Computed values

## RuCo₂CuAl₄ [C2/m], Mn on the Co site, 1 out of 8
r2SCAN+rVV10 results
substitution energy: 1.0 eV

## Y₆CuSe₃S₂ [C2/m], C on the S site, 1 out of 8
r2SCAN results
substitution energy: 3.4 eV

## MoRuCoAl9 [R3], Ni substituting for Co, 1 in 4
PBEsol results
substitution energy: -0.4 eV

## In₄Ga₃P₇ [R3m], Si on the P site (site 7 of 7), 1 out of 21
r2SCAN results
substitution energy: 1.9 eV

## ordered CdSe₀.₆₂₅Te₀.₃₇₅ [Pm], Cl on the Se site (site 1 of 5), 1 out of 10
LDA results
remark: doubtful: it includes the strain energy of another functional's geometry
substitution energy: 0.3 eV

## AgCuZnSnTe4 [I-4], Ga substituting for Zn, 1 in 5
r2SCAN results
remark: doubtful
substitution energy: 0.3 eV

## ordered Ge₁.₅Si₅.₅C [P1], N on the C site (next to 4 Si), 1 out of 4
LDA results
remark: doubtful: it includes the strain energy of another functional's geometry
substitution energy: -1.7 eV

## wurtz-stannite Cu₂CdSiSe₄, Ta on the Cd site, 1 out of 4
PET-OMat-S (machine-learned potential) results
substitution energy: 2.7 eV

## KGeH3 [P21/m], In substituting for Ge, 1 in 6
r2SCAN results
substitution energy: 1.1 eV

## ordered Sn₀.₁₂₅Ge₀.₂₅Si₀.₆₂₅ [P3m1], P on the Si site (site 4 of 10), 1 out of 30
PBEsol results
substitution energy: 0.3 eV

## PtPd₂Ge₄ [R3̄m], Au on the Pt site, 1 out of 4
HSE06 results
remark: doubtful: it includes the strain energy of another functional's geometry
substitution energy: 1.3 eV

## HfZrBiSb [P3̄m1], Ge on the Sb site (next to 6 Zr), 1 out of 8
HSE06 results
substitution energy: -0.7 eV

## Fe3Te8 [R-3], Mn substituting for Fe, 1 in 9
MACE-MPA-0 (machine-learned potential) results
substitution energy: 0.1 eV

## wurtzite-stannite Cu₂HgSiSe₄, Tl on the Hg site, 1 out of 4
PBEsol results
substitution energy: 0.4 eV

## ordered W₀.₅Mo₀.₅S₁.₅Se₀.₅ [Pmc2₁], Sb on the S site (site 3 of 3), 1 out of 12
rVV10 results
substitution energy: 2.6 eV

## CdI2-type HfSe₂, S on the Se site, 1 out of 18
MS2 results
remark: doubtful: it includes the strain energy of another functional's geometry
substitution energy: -0.4 eV